According to transition-state theory on optB88-vdW//r²SCAN+rVV10, the reaction HfCp(NMe2)3 → C11H22HfN3* + H* (by C-H scission; HfCp(NMe2)3 = (cyclopentadienyl)tris(dimethylamido)hafnium) at a full inhibitor layer of C6H6 (bound by C6H6 → C6H6*; 2.5 per nm²), less one molecule per cell, on clean ruthenium (0001) surface (A = 1.57 nm², P = 10 Pa) (remark: not checked against measurements; an unconfirmed saddle; the inhibitors move aside, over an unknown barrier; with estimated vibrations) has a Arrhenius activation energy of the reaction from the adsorbed state (250 °C) of 0.75 eV, a log10 of the rate constant of the reaction from the adsorbed state in s⁻¹ (250 °C) of 5.8, a log10 of the reverse rate constant in s⁻¹ (250 °C) of 5.6 and a log10 of the reaction probability per collision (250 °C) of -3.3.
At the transition-state theory on HSE06-D3(BJ)//r²SCAN+rVV10 level, the reaction NH2* + ethanedithiol → C2H5S2* + NH3 (ethanedithiol = 1,2-ethanedithiol) on a-Si3N4 with 4.3 NH2/nm² and 4.3 NH/nm² (A = 1.16 nm², P = 10 Pa) (remark: r2SCAN+rVV10 missed its lab check on sticking probabilities; a higher saddle may lie on the way; its edge-sharing tetrahedra may be unusually reactive; one patch of a glass that a learned potential made; the saddle covers only part of the step; the slab has a lower form) shows a Arrhenius activation energy of the reaction from the adsorbed state (250 °C) of 0.96 eV, a log10 of the rate constant of the reaction from the adsorbed state in s⁻¹ (250 °C) of 1.8, a log10 of the reverse rate constant in s⁻¹ (250 °C) of 12.2 and a log10 of the reaction probability per collision (250 °C) of -6.9.
According to transition-state theory on ωB97M-V//r²SCAN+rVV10, the reaction OH* + Hhfac → hfac* + H2O (Hhfac = hexafluoroacetylacetone (enol)) on methylated amorphous SiO2 (a model of SiOCH), with 2.8 Si-CH3 and 1.4 OH per nm² (1.45 nm² cell, gas at 10 Pa) (remark: r2SCAN+rVV10 missed its lab check on sticking probabilities; one patch of a glass that a learned potential made; the slab may have a lower form) has a Arrhenius activation energy of the reaction from the adsorbed state (250 °C) of 1.06 eV, a log10 of the rate constant of the reaction from the adsorbed state in s⁻¹ (250 °C) of 2.4, a log10 of the reverse rate constant in s⁻¹ (250 °C) of 6.8 and a log10 of the reaction probability per collision (250 °C) of -8.5.
At the transition-state theory on ωB97M-V//r²SCAN+rVV10 level, the reaction [C6H6N]* + HfCp2Cl2 → Cl* + [C6H6N]Hf(C5H5)2Cl (HfCp2Cl2 = dichlorobis(cyclopentadienyl)hafnium) at a full inhibitor layer of aniline (bound by aniline + OH* → C6H6N* + H2O; 4.2 per nm²) on a-HfO2 (6.7 OH/nm²) (A = 1.19 nm², P = 10 Pa) (remark: not checked against measurements; one patch of a glass that a learned potential made; with estimated vibrations) shows a Arrhenius activation energy of the reaction from the adsorbed state (250 °C) of 1.81 eV, a log10 of the rate constant of the reaction from the adsorbed state in s⁻¹ (250 °C) of -4.0, a log10 of the reverse rate constant in s⁻¹ (250 °C) of -3.2, a Arrhenius activation energy of desorption of the gaseous product (250 °C) of 1.24 eV, a log10 of the rate constant of desorption of the gaseous product in s⁻¹ (250 °C) of 5.9 and a log10 of the reaction probability per collision (250 °C) of -14.4.
At the transition-state theory on rev-vdW-DF2//r²SCAN+rVV10 level, the reaction Ru(EtCp)2 → C14H17Ru* + H* (by C-H scission; Ru(EtCp)2 = bis(ethylcyclopentadienyl)ruthenium) at a full inhibitor layer of aniline (bound by aniline → C6H6N* + ½ H2; 2.0 per nm²) on clean tungsten (110) surface (A = 1.48 nm², P = 10 Pa) (remark: not checked against measurements; with estimated vibrations) shows a Arrhenius activation energy of the reaction from the adsorbed state (250 °C) of 0.30 eV, a log10 of the rate constant of the reaction from the adsorbed state in s⁻¹ (250 °C) of 9.7, a log10 of the reverse rate constant in s⁻¹ (250 °C) of 5.1 and a log10 of the reaction probability per collision (250 °C) of -0.6.
According to transition-state theory on optB88-vdW//r²SCAN+rVV10, the reaction Co(CO)3(NO) → O* + C3CoNO3* on clean copper (111) surface (A = 0.88 nm², P = 10 Pa) (remark: r2SCAN+rVV10 missed its lab check on sticking probabilities; with estimated vibrations) has a Arrhenius activation energy of the reaction from the adsorbed state (250 °C) of 0.71 eV, a log10 of the rate constant of the reaction from the adsorbed state in s⁻¹ (250 °C) of 7.1, a log10 of the reverse rate constant in s⁻¹ (250 °C) of -1.0 and a log10 of the forward rate per site in s⁻¹, ignoring the reverse reaction (250 °C) of -2.1.
At the transition-state theory on ωB97M-V//r²SCAN+rVV10 level, the reaction C3H9OSi* + H2 → C3H10OSi + H* at a full inhibitor layer of chlorotrimethylsilane (bound by SiMe3Cl + H* → SiC3H9* + HCl; 2.7 per nm²) on a-Al2O3 (7.2 OH/nm²) (A = 1.11 nm², P = 10 Pa) (remark: r2SCAN+rVV10 missed its lab check on layers' densities and losses; one patch of a glass that a learned potential made; the slab has a lower form) shows a Arrhenius activation energy of the reaction from the adsorbed state (250 °C) of 1.79 eV, a log10 of the rate constant of the reaction from the adsorbed state in s⁻¹ (250 °C) of -5.8 and a log10 of the reaction probability per collision (250 °C) of -20.3.
At the transition-state theory on rev-vdW-DF2//r²SCAN+rVV10 level, the reaction Ru(tmm)(CO)3 → Ru(tmm)(CO)2* + CO* (Ru(tmm)(CO)3 = tricarbonyl(trimethylenemethane)ruthenium) at a full inhibitor layer of hexafluoroacetylacetone (enol) (bound by Hhfac → C5HO2F6* + ½ H2; 2.8 per nm²), less one molecule per cell, on bare TiN(100) (1.78 nm² cell, gas at 10 Pa) (remark: not checked against measurements; its electronic state is in doubt; the inhibitors move aside, over an unknown barrier; with estimated vibrations) shows a Arrhenius activation energy of the reaction from the adsorbed state (250 °C) of 1.53 eV, a log10 of the rate constant of the reaction from the adsorbed state in s⁻¹ (250 °C) of -3.5, a log10 of the reverse rate constant in s⁻¹ (250 °C) of 7.9 and a log10 of the forward rate per site in s⁻¹, ignoring the reverse reaction (250 °C) of -13.9.